Calculated properties

At the r2SCAN+rVV10 level, WTe2 [Cmce, #64] shows an optical reflectivity at a wavelength of 589 nm of 51.83 %, a 589 nm refractive index of 3.392, an extinction coefficient at 589 nm of 2.980, a 193 nm refractive index of 1.723 and an extinction coefficient at 193 nm of 1.958.
According to r2SCAN+rVV10, Cr3FeAl4 [P4/mmm, #123] (remark: not the ground state) has an optical reflectivity at a wavelength of 589 nm of 48.31 %, a 589 nm refractive index of 3.482, an extinction coefficient at 589 nm of 2.619, a 193 nm refractive index of 2.378 and an extinction coefficient at 193 nm of 2.001.
At the PBEsol level, In3Ga3PSb5 [Pmm2, #25] (remark: doubtful) shows an optical reflectivity at a wavelength of 589 nm of 76.06 %, a 589 nm refractive index of 2.766, an extinction coefficient at 589 nm of 5.660 and a 193 nm refractive index of 0.566.
At the BEEF-vdW level, In4NP3 [Pmm2, #25] shows an optical reflectivity at a wavelength of 589 nm of 33.00 %, a 589 nm refractive index of 3.431, an extinction coefficient at 589 nm of 0.922, a 193 nm refractive index of 1.402 and an extinction coefficient at 193 nm of 2.370.
According to r2SCAN+rVV10, IrAlO4 [I41md, #109] has an optical reflectivity at a wavelength of 589 nm of 28.69 %, a 589 nm refractive index of 2.252, an extinction coefficient at 589 nm of 1.434, a 193 nm refractive index of 2.436 and an extinction coefficient at 193 nm of 0.993.
According to mBJ, CdZnSi2O6 [P3m1, #156] has an optical reflectivity at a wavelength of 589 nm of 8.840 %, a 589 nm refractive index of 1.846, an extinction coefficient at 589 nm of 0.022, a 193 nm refractive index of 1.940 and an extinction coefficient at 193 nm of 0.362.
At the r2SCAN level, TaZrAl4 [F-43m] (on the lattice of HfZrAl4) shows an optical reflectivity at a wavelength of 589 nm of 52.76 %, a 589 nm refractive index of 3.888, an extinction coefficient at 589 nm of 3.005, a 193 nm refractive index of 1.388 and an extinction coefficient at 193 nm of 2.586.
According to r2SCAN, Cd3MnS3Se [P4/mmm] (remark: not the ground state) has an optical reflectivity at a wavelength of 589 nm of 26.36 %, a 589 nm refractive index of 3.108, a 193 nm refractive index of 1.491 and an extinction coefficient at 193 nm of 1.924.
At the r2SCAN level, Ir7Hg [Fm-3m, #225] (biaxially strained by -1.5% in the (111) plane) shows an optical reflectivity at a wavelength of 589 nm of 75.72 %, a 589 nm refractive index of 2.441, an extinction coefficient at 589 nm of 5.326, a 193 nm refractive index of 1.177 and an extinction coefficient at 193 nm of 1.858.
At the SOGGA level, ScCoC2 [P4/nmm, #129] shows an optical reflectivity at a wavelength of 589 nm of 52.59 %, a 589 nm refractive index of 2.821, an extinction coefficient at 589 nm of 3.034, a 193 nm refractive index of 1.551 and an extinction coefficient at 193 nm of 1.723.
According to PBEsol, AuAlSnSe4 [P1, #1] has an optical reflectivity at a wavelength of 589 nm of 31.56 %, a 589 nm refractive index of 3.095, an extinction coefficient at 589 nm of 1.149, a 193 nm refractive index of 1.721 and an extinction coefficient at 193 nm of 2.093.
At the PBEsol level, Sr2RuAlS6 [Fm-3m, #225] shows an optical reflectivity at a wavelength of 589 nm of 32.43 %, a 589 nm refractive index of 2.619, an extinction coefficient at 589 nm of 1.552, a 193 nm refractive index of 1.867 and an extinction coefficient at 193 nm of 1.649.
According to WC, Sc4SnGeSe2 [P2/m] has an optical reflectivity at a wavelength of 589 nm of 46.06 %, a 589 nm refractive index of 2.925, an extinction coefficient at 589 nm of 2.507, a 193 nm refractive index of 1.473 and an extinction coefficient at 193 nm of 1.771.
At the PBEsol level, Nb7Si [I4/mmm, #139] (cell parameters taken from V7Si) shows an optical reflectivity at a wavelength of 589 nm of 71.67 %, a 589 nm refractive index of 4.220, an extinction coefficient at 589 nm of 5.687, a 193 nm refractive index of 2.059 and an extinction coefficient at 193 nm of 3.371.
At the r2SCAN level, TiWNiAl5 [P2, #3] (-1.5% uniaxial strain parallel to [010]) shows an optical reflectivity at a wavelength of 589 nm of 46.96 %, a 589 nm refractive index of 3.505, an extinction coefficient at 589 nm of 2.478, a 193 nm refractive index of 1.841 and an extinction coefficient at 193 nm of 2.903.
According to r2SCAN, FeTi2Si2 [C2/m, #12] (biaxially strained by -1% in the (001) plane) has an optical reflectivity at a wavelength of 589 nm of 53.49 %, a 589 nm refractive index of 3.275, an extinction coefficient at 589 nm of 3.145, a 193 nm refractive index of 2.010 and an extinction coefficient at 193 nm of 2.035.
According to rev-vdW-DF2, InBiSb2S3Te3 [Pm] has an optical reflectivity at a wavelength of 589 nm of 60.41 %, a 589 nm refractive index of 4.595, an extinction coefficient at 589 nm of 3.889, a 193 nm refractive index of 1.394 and an extinction coefficient at 193 nm of 1.482.
According to PBEsol, In2Ga4PSb5 [P3m1, #156] has an optical reflectivity at a wavelength of 589 nm of 44.78 %, a 589 nm refractive index of 4.701, an extinction coefficient at 589 nm of 1.246, a 193 nm refractive index of 0.782 and an extinction coefficient at 193 nm of 2.205.